DFT results

According to DFT (r2SCAN), Al3B (space group P-3m1, no. 164) has a ρ of 2.83 g/cc, an energy of cohesion of 4.23 eV atom⁻¹ and a density of states at the Fermi energy of 0.268 per eV per atom.
According to r²SCAN, of the electrons alone, at long wavelengths, Mo8ZrO26 (space group P-1, no. 2) has an index of refraction of 2.245 and a Δn of 0.339.
According to DFT (r2SCAN), Y2C3 (space group I-43d) has a formation energy per atom of -0.4 eV atom⁻¹.
At the DFT (r2SCAN) level, ZnLiP (space group F-43m, no. 216) shows a formation energy per atom of -0.7 eV atom⁻¹.